First-principles data

gaseous RuI2(CO)4, name: tetracarbonyldiiodoruthenium / ωB97X-D3(BJ) / Ru-I distance (center to ligand): 2.685 Å / shortest Ru-C distance (center to ligand): 1.922 Å / longest Ru-C distance (center to ligand): 1.970 Å / smallest C-Ru-C angle: 94 degrees / largest C-Ru-C angle: 167 degrees / smallest C-Ru-I angle: 85 degrees